Calculated properties

r²SCAN run on a Ga dangling bond (backed by three N) with Si in place of the Ga near the interface of Al2SiO5 on GaN(0001), 0.8 Å into the GaN from interface 1, the Ga face, (0001), of GaN against Al2SiO5 (remark: one site in one model; not checked against measurements) finished: passivation reaction energy (negative if exothermic) exchanging atoms with Si and α-Ga (Fermi level at mid-gap of GaN) = 0.00 eV